First-principles data

Pca2₁ Hf$_{0.5}$Zr$_{0.5}$O$_{2}$ with 6.25% Ge on the cation sites, film orientation (111), biaxial strain +1%, one Hf$_{15}$Zr$_{15}$Ge$_{2}$O$_{64}$ SQS, switching path: uniform, polar ↔ spacer layer swap | DFT-PBEsol (remark: the same calculation in r2SCAN+rVV10 missed its lab check; another path to the same state is lower; real films switch at far lower fields) | intrinsic coercive field from the maximum slope of the switching path, forward: 9.5 MV/cm | intrinsic coercive field from the maximum slope of the switching path, backward: 10.1 MV/cm
polar orthorhombic (Pca21) HfO$_{2}$ with Sr on 3.12% of the cation sites and compensating vacancies on 1.56% of the O sites, fully relaxed at zero stress, one Hf$_{31}$SrO$_{63}$ special quasirandom structure, uniform switching path that exchanges the polar and spacer layers | DFT-r2SCAN (remark: the same calculation in r2SCAN+rVV10 missed its lab check; another path to the same state is lower; real films switch at far lower fields) | intrinsic coercive field from the maximum slope of the switching path, forward: 15.2 MV/cm | intrinsic coercive field from the maximum slope of the switching path, backward: 12.6 MV/cm
polar orthorhombic (Pca21) ZrO2 with Sr on 3.12% of the cation sites and compensating vacancies on 1.56% of the O sites, (001) film at -2% biaxial strain, one quasi-random Zr31SrO63 cell, uniform polarization reversal with oxygen crossing the cation planes, through Pbcm | r²SCAN+rVV10 (remark: this method missed its lab check; real films switch at far lower fields) | intrinsic coercive field from the maximum slope of the switching path, forward: 15.4 MV/cm | intrinsic coercive field from the maximum slope of the switching path, backward: 17.3 MV/cm
polar orthorhombic (Pca21) HfO2 with Mg on 3.12% of the cation sites and compensating vacancies on 1.56% of the O sites, (001) film at 0% biaxial strain, one quasi-random Hf31MgO63 cell, uniform polarization reversal with the polar and spacer layers swapping roles | r²SCAN+rVV10 (remark: this method missed its lab check; real films switch at far lower fields) | intrinsic coercive field from the maximum slope of the switching path, forward: 19.9 MV/cm | intrinsic coercive field from the maximum slope of the switching path, backward: 22.7 MV/cm
polar Pca2₁ phase of ZrO$_{2}$ with 12.5 cat.% Y and 6.25 cat.% Mo, zero stress, one Zr$_{26}$Y$_{4}$Mo$_{2}$O$_{64}$ SQS supercell, coherent switching, oxygen moving across the cation planes, Pbcm pathway | DFT-r2SCAN (remark: the same calculation in r2SCAN+rVV10 missed its lab check; real films switch at far lower fields) | intrinsic coercive field from the maximum slope of the switching path, forward: 16.3 MV/cm | intrinsic coercive field from the maximum slope of the switching path, backward: 16.5 MV/cm
polar orthorhombic (Pca21) Hf0.5Zr0.5O2 with Sb on 6.25% of the cation sites and compensating vacancies on 1.56% of the O sites, stress-free, one quasi-random Hf15Zr15Sb2O63 cell, uniform polarization reversal with oxygen crossing the cation planes, through Pbcm | DFT-r2SCAN (remark: the same calculation in r2SCAN+rVV10 missed its lab check; real films switch at far lower fields) | intrinsic coercive field from the maximum slope of the switching path, forward: 15.6 MV/cm | intrinsic coercive field from the maximum slope of the switching path, backward: 16.4 MV/cm
polar Pca2₁ phase of HfO$_{2}$ with 12.5 cat.% Ga and 12.5 cat.% Ta, zero stress, one Hf$_{24}$Ga$_{4}$Ta$_{4}$O$_{64}$ SQS supercell, coherent switching, oxygen moving across the cation planes, Pbcm pathway | DFT (LDA) (remark: the same calculation in r2SCAN+rVV10 missed its lab check; real films switch at far lower fields) | intrinsic coercive field from the maximum slope of the switching path, forward: 14.7 MV/cm | intrinsic coercive field from the maximum slope of the switching path, backward: 14.2 MV/cm
wurtzite AlN with Y on 25% of the cation sites, with the dopants filling whole columns along c, stress-free, Al36Y12N48 cell, uniform polarization reversal through the layered hexagonal structure | DFT-PBEsol (remark: the same calculation in r2SCAN+rVV10 missed its lab check; real films switch at far lower fields) | intrinsic coercive field from the maximum slope of the switching path, forward: 27.3 MV/cm | intrinsic coercive field from the maximum slope of the switching path, backward: 27.3 MV/cm
polar orthorhombic (space group No. 29) HfO$_{2}$ with Sn on 3.12% of cation sites and uncompensated V_O on 3.12% of the O sublattice, zero stress, one Hf$_{31}$SnO$_{62}$ SQS supercell, coherent switching, oxygen moving across the cation planes, Pbcm pathway | DFT-r2SCAN (remark: the same calculation in r2SCAN+rVV10 missed its lab check; real films switch at far lower fields) | intrinsic coercive field from the maximum slope of the switching path, forward: 21.9 MV/cm | intrinsic coercive field from the maximum slope of the switching path, backward: 15.8 MV/cm
polar orthorhombic (space group No. 29) ZrO$_{2}$ with Si on 3.12% of cation sites and uncompensated V_O on 1.56% of the O sublattice, zero stress, one Zr$_{31}$SiO$_{63}$ SQS supercell, coherent switching path through the t-phase | DFT-PBEsol (remark: the same calculation in r2SCAN+rVV10 missed its lab check; real films switch at far lower fields) | intrinsic coercive field from the maximum slope of the switching path, forward: 9.0 MV/cm | intrinsic coercive field from the maximum slope of the switching path, backward: 6.8 MV/cm
polar orthorhombic (Pca21) Hf0.5Zr0.5O2 with Te on 6.25% of the cation sites, stress-free, one quasi-random Hf15Zr15Te2O64 cell, uniform polarization reversal through the tetragonal structure | r²SCAN+rVV10 (remark: this method missed its lab check; real films switch at far lower fields) | intrinsic coercive field from the maximum slope of the switching path, forward: 23.2 MV/cm | intrinsic coercive field from the maximum slope of the switching path, backward: 18.4 MV/cm
Pca2₁ HfO$_{2}$ with 12.5% Sn on the cation sites, zero stress, one Hf$_{28}$Sn$_{4}$O$_{64}$ SQS supercell, coherent switching path through the t-phase | DFT-PBEsol (remark: the same calculation in r2SCAN+rVV10 missed its lab check; the tetragonal structure is no minimum here, so the path may pass by others; real films switch at far lower fields) | intrinsic coercive field from the maximum slope of the switching path, forward: 14.8 MV/cm | intrinsic coercive field from the maximum slope of the switching path, backward: 14.8 MV/cm